When AlHF₂* → AlF₂* + H* on W(110) is calculated with rev-vdW-DF2 (remark: this method puts whole depositions too far uphill), the reaction energy relative to isolated adsorbed species, without coadsorbate interactions is -0.06 eV. When the reaction APTES → SiC9H23NO3(H)* (in which the surface's O-H bond parts, with what it took from the surface in brackets; APTES = (3-aminopropyl)triethoxysilane) on a-SiO₂ with a surface OH coverage of 4.1 per nm² (slab cell with a surface area of 1.45 nm²) is calculated with rev-vdW-DF2//r2SCAN+rVV10 (remark: not checked against measurements; one patch of a glass that a learned potential made; the slab has a lower form), the reaction energy from the separated reactants to the adsorbed products is -1.92 eV. We ran optB88-vdW//rev-vdW-DF2 on detachment of the CCHCHCHCH ring from Ir(cyclo[CCHCHCHCH])(CO)₂* on Ir(211), with the ring and Ir(CO)₂ both remaining adsorbed (remark: this method puts whole depositions too far uphill) and found that its reaction energy relative to isolated adsorbed species, without coadsorbate interactions is 0.12 eV. We ran RPBE//r2SCAN+rVV10 on the reaction CH3* + H* → CH4(g) (recombinative desorption) at the two atoms of one dimer (Si-CH3 and Si-H) on otherwise Cl-covered Si(001)-2×1 (2.36 nm² cell) (remark: not checked against measurements; the reference surface relaxed to a lower form) and found that its energy of reaction including desorption of the gaseous product is 1.49 eV, its reaction energy (to the adsorbed products, before desorption) is 1.60 eV and its desorption energy of the gaseous byproduct is -0.10 eV.